First-principles data

compound; symmetry; functional; electronic density of states at the Fermi level N(E_F) [per eV per atom]
V2Os2Al; I4/mmm, no. 139; r²SCAN; 0.27
YAuIn3; I4mm, no. 107; r²SCAN; 0.23
Ca2IrGa6; C2/m; r²SCAN; 0.25
Sc4AsSe4; I4/m; r²SCAN; 0.30
Zr2ZnSi; Amm2; r²SCAN; 0.56
Sr5Ge2Si; I4/mcm, no. 140; r²SCAN; 0.27
Ba2AgAu6Si; R-3m, no. 166; r²SCAN; 0.40
Sc4Ti2Si3C3; C2/c, no. 15; r²SCAN; 0.52
LaZn2AlGe; P4/nmm; r²SCAN; 0.22
Sc6RhZn5; Cmmm, no. 65; r²SCAN; 0.57
Sc2Pt3Sn; P-3m1, no. 164; r²SCAN; 0.47
Pd2Pt2Sn; C2/m; r²SCAN; 0.54
Na2MnV2Se6; C2/m; r²SCAN; 0.13
RhBiAs; P2_1/c, no. 14; r²SCAN; 0.061
Pd5AgAu2; Pbam, no. 55; r²SCAN; 0.70
V5Ge2Si; I4/mcm, no. 140; r²SCAN; 0.46
HfPd4Au5; P-1, no. 2; r²SCAN; 0.34
NiPtBi; P-3m1; r2SCAN+rVV10; 0.62
Zr2Zn; I4/mcm; r²SCAN; 0.77
LaZrSb2; R-3m, no. 166; r2SCAN+rVV10; 0.57
MgNbCoIr; F-43m; r²SCAN; 0.41
Au3Ga2Bi; Pmmn; r²SCAN; 0.30
SrCaPt4; F-43m; r²SCAN; 0.69
Y4Ge2C; Cmce, no. 64; r²SCAN; 0.053
MnFe6Si; Cmmm; r²SCAN; 0.53
W2SiP; P4mm, no. 99; r²SCAN; 0.27
Y2CoRhAl; Imm2, no. 44; r²SCAN; 0.53
LaPdGe3; P2/m, no. 10; r²SCAN; 0.32
Tm2AlSi2; Immm; r²SCAN; 0.46
Ca2Cu2Ga3; C2/m, no. 12; r²SCAN; 0.36
V2WRh9; P4/mmm, no. 123; r²SCAN; 0.53
Sr2Zn4GaSi3; P-4m2, no. 115; r²SCAN; 0.23